Sc3HfC2S2 (space group P3m1) / r2SCAN meta-GGA / bulk modulus: 145 GPa
AgCu2GaSc4 (space group R-3m) / r2SCAN meta-GGA / bulk modulus: 92 GPa
C12H8O2 (space group P21/c) / r²SCAN+rVV10 / bulk modulus: 15 GPa
ordered Sn0.25Ge0.75Se (space group Pm) / r²SCAN+rVV10 / bulk modulus: 29 GPa
Sr2Mg3In2 (space group C2/m) / r2SCAN meta-GGA / bulk modulus: 33 GPa
ordered ZnGeAs1.5P0.5 (space group C2) / r2SCAN meta-GGA / bulk modulus: 73 GPa
Te6Ti2V (space group C2/m) / r²SCAN+rVV10 / bulk modulus: 34 GPa
MnNa2O15P5 (space group P21/m) / r²SCAN+U / bulk modulus: 37 GPa
Au3Ba4Cu (space group Pmm2) / r2SCAN meta-GGA / bulk modulus: 29 GPa
Au5Cu (space group Cmmm) / r2SCAN meta-GGA / bulk modulus: 154 GPa
Cr2Mn (space group I4/mmm) / r2SCAN meta-GGA / bulk modulus: 92 GPa
Na3B20 (space group Cmmm) / r2SCAN meta-GGA / bulk modulus: 150 GPa
Zr4TiZn3 (space group P4/mmm) / r2SCAN meta-GGA / bulk modulus: 107 GPa
C7H5NO5 (space group P-1) / r²SCAN+rVV10 / bulk modulus: 19 GPa
Na2C2O4N8·3H2O (space group C2) / r2SCAN meta-GGA / bulk modulus: 24 GPa
Ga3Ru2 (space group I4/mmm) / r2SCAN meta-GGA / bulk modulus: 192 GPa
Ga4O8Ti (space group C2/m) / r2SCAN meta-GGA / bulk modulus: 172 GPa
ordered Cs0.5RbK0.5TeO3 (space group P321) / r2SCAN meta-GGA / bulk modulus: 23 GPa
Sr3Zn2Sn2 (space group Immm) / r2SCAN meta-GGA / bulk modulus: 38 GPa
Sr8Bi4OF2 (space group I4/mmm) / r²SCAN+rVV10 / bulk modulus: 43 GPa
Cr5MnSi2 (space group P-4m2) / r2SCAN meta-GGA / bulk modulus: 133 GPa
BH3Mg3O6 (space group P63/m) / r2SCAN meta-GGA / bulk modulus: 114 GPa
O6Se2V (space group P21/c) / r²SCAN+U / bulk modulus: 32 GPa
Heusler Ag2InLi (space group Fm-3m) / r2SCAN meta-GGA / bulk modulus: 70 GPa